Computed values

* V2MoO8 (space group Cmm2, orthorhombic), +2% biaxial strain parallel to (010), zero out-of-plane strain: DFT (PBEsol) calculated direct band gap 1.208 eV
* ScInAl2N4 (space group Cmmm, orthorhombic): HSE06 hybrid DFT calculated direct band gap 3.660 eV